Computed values

[RPBE] single Ru adatom on 1.5% biaxially tensile-strained Rh(111) (remark: not checked against measurements; functionals disagree on its spin): Ed (hopping, easiest direction) = 0.223 eV
[GGA-PBEsol] single Cr adatom supported on a MoS₂ monolayer sheet (remark: the same calculation in r2SCAN+rVV10 missed its lab check on barriers): Ed (hopping, easiest direction) = 0.349 eV
[RPBE] a single W adatom on W(110) with Ti in a quarter of its top layer (remark: not checked against measurements; the added element's arrangement is assumed): Ed (hopping, easiest direction) = 1.561 eV
[rev-vdW-DF2] lone Rh ad-atom directly on GaAs(110), with no layer in between (remark: the same calculation in r2SCAN+rVV10 missed its lab check on barriers; it lies within the top layers, so is no ordinary adatom): Ed (hopping, easiest direction) = 0.863 eV, activation energy for adatom hopping in the second easiest direction = 1.760 eV
[RPBE] a single Hf adatom on Ru(0001) (remark: the same calculation in r2SCAN+rVV10 missed its lab check on barriers): Ed (hopping, easiest direction) = 0.363 eV
[RPBE] a single Ru adatom on Ta(110) with In in a quarter of its top layer (remark: not checked against measurements; the added element's arrangement is assumed): Ed (hopping, easiest direction) = 1.678 eV
[GGA-PBEsol] a single Ru adatom on Mo(211) (remark: the same calculation in r2SCAN+rVV10 missed its lab check on barriers): Ed (hopping, easiest direction) = 0.620 eV, activation energy for adatom hopping in the second easiest direction = 1.911 eV, adatom–surface atom exchange barrier, Eex = 1.345 eV
[GGA-PBEsol] isolated Au adatom on graphene (remark: the same calculation in r2SCAN+rVV10 missed its lab check on barriers): Ed (hopping, easiest direction) = 0.037 eV
[GGA-PBEsol] single Si adatom on bare Si(100), with buckled dimers (p(2×2)) (remark: the same calculation in r2SCAN+rVV10 missed its lab check on barriers; probably depends on the cell's size): Ed (hopping, easiest direction) = 0.483 eV, activation energy for adatom hopping in the second easiest direction = 1.144 eV
[GGA-PBEsol] lone Mg ad-atom directly on MgO(100), with no layer in between (remark: the same calculation in r2SCAN+rVV10 missed its lab check on barriers): Ed (hopping, easiest direction) = 0.265 eV
[r²SCAN+rVV10] isolated Cu adatom on Cu(111) with 0.25 ML O (remark: not checked against measurements; the added element's arrangement is assumed): Ed (hopping, easiest direction) = 0.994 eV
[HSE06//r²SCAN+rVV10] a single Cu adatom on bare α-Al2O3(0001) (remark: the same calculation in r2SCAN+rVV10 missed its lab check on barriers): Ed (hopping, easiest direction) = 0.192 eV
[r²SCAN+rVV10] isolated Ru adatom on the clean (001) surface of tetragonal β-Mo₂N-type W₂N (remark: this method missed its lab check on barriers; the adatom is metastable, as it's lower once it enters or rearranges the surface; it may sink or react before it hops; the slab's magnetism may be an artefact; the surface is metastable, as it has a lower form): Ed (hopping, easiest direction) = 1.074 eV
[RPBE] one adsorbed Rh atom on an Ni(111) substrate (remark: the same calculation in r2SCAN+rVV10 missed its lab check on barriers): Ed (hopping, easiest direction) = 0.046 eV
[GGA-PBEsol] Ag/Ag(1 ML)/Pt(111) with the overlayer pseudomorphic, single adatom (remark: not checked against measurements; the added element's arrangement is assumed): Ed (hopping, easiest direction) = 0.062 eV
[r²SCAN+rVV10] single silver adatom on Ag(111) under a 1.5% biaxial compressive strain (remark: not checked against measurements): Ed (hopping, easiest direction) = 0.054 eV
[rev-vdW-DF2] a single Ge adatom on bare θ-TaN(0001), ending in Ta (remark: the same calculation in r2SCAN+rVV10 missed its lab check on barriers): Ed (hopping, easiest direction) = 0.349 eV
[RPBE] Cu/Co(0001) (single Cu adatom, 0.25 ML N) (remark: not checked against measurements; the added element's arrangement is assumed): Ed (hopping, easiest direction) = 0.117 eV
[rev-vdW-DF2] a single Pt adatom on bare AlN(10-10) (remark: the same calculation in r2SCAN+rVV10 missed its lab check on barriers): Ed (hopping, easiest direction) = 0.723 eV, activation energy for adatom hopping in the second easiest direction = 1.449 eV
[r²SCAN+rVV10] a single Ru adatom on bare CoSi2(111), ending in a Si-Co-Si trilayer (remark: this method missed its lab check on barriers; functionals disagree on its spin): Ed (hopping, easiest direction) = 2.267 eV
[rev-vdW-DF2] lone Ir ad-atom directly on TaC(100), with no layer in between (remark: the same calculation in r2SCAN+rVV10 missed its lab check on barriers): Ed (hopping, easiest direction) = 0.569 eV
[GGA-PBEsol] one adsorbed F atom on an Ti(0001) substrate (remark: the same calculation in r2SCAN+rVV10 missed its lab check on barriers; the program warned about an electronic state): Ed (hopping, easiest direction) = 0.352 eV
[GGA-PBEsol] single Au adatom supported on a WSe₂ monolayer sheet (remark: the same calculation in r2SCAN+rVV10 missed its lab check on barriers): Ed (hopping, easiest direction) = 0.102 eV
[GGA-PBEsol] single Co adatom on monolayer h-BN (remark: the same calculation in r2SCAN+rVV10 missed its lab check on barriers): Ed (hopping, easiest direction) = 0.264 eV
[GGA-PBEsol] one adsorbed Ag atom on an Pd(111) substrate (remark: the same calculation in r2SCAN+rVV10 missed its lab check on barriers): Ed (hopping, easiest direction) = 0.093 eV
[RPBE] single adsorbed Ir atom on Ir(111) surface-alloyed with Co to 25% of the top layer (remark: not checked against measurements; the added element's arrangement is assumed): Ed (hopping, easiest direction) = 0.354 eV